2H-zinc sulfide(11-20) surface, 3.8-Å-thick slab by r2SCAN+rVV10 → E_vac − E_VBM 6.56 eV [observed: ZnS (phase not stated): ionisation energy 7.5 eV (photothreshold)]